Task: estimate the revPBE result for the CaAl₂PbSi(11-20) surface (space group P3m1) (slab thickness = 8.7 Å).
Answer: electron affinity 3.10 eV

Task: estimate the GGA-PBE result for a two-dimensional crystal of ordered W₀.₂₅Mo₀.₇₅O₃ (space group Amm2) (2L) (remark: doubtful).
Answer: electron affinity 8.04 eV

Task: estimate the revPBE result for the SiHfO₄(100) surface (space group P4/nbm) (slab thickness = 10.1 Å).
Answer: electron affinity 3.24 eV

Q: What does HSE06@PBE give for a two-dimensional crystal of rhombohedral molybdenum disulfide (1-layer-thick film) (remark: doubtful: the step to a band edge, which was taken from another method's bands, may not hold here)?
A: The electron affinity is 3.67 eV.
As measured, MoS2 (P63/mmc) has an electron affinity of 4 eV.

Q: What does GGA-PBEsol give for the (100) surface of matlockite-type SrFBr (space group P4/nmm) (6.3 Å film)?
A: The electron affinity is 1.65 eV.

Q: What does RPBE give for the cesium cadmium bromide(10-10) surface (space group P6₃/mmc) (slab thickness = 19.8 Å)?
A: The electron affinity is 2.53 eV.

Q: What does GGA-PBE give for the Ga₂Al₃P₄As(11-20) surface (space group R3m) (slab thickness = 5.9 Å)?
A: The electron affinity is 5.02 eV.

Q: What does r²SCAN give for the ordered Ge₀.₅Si₀.₅O₂(100) surface (space group P-42₁m) (slab thickness = 8.5 Å)?
A: The electron affinity is 5.04 eV.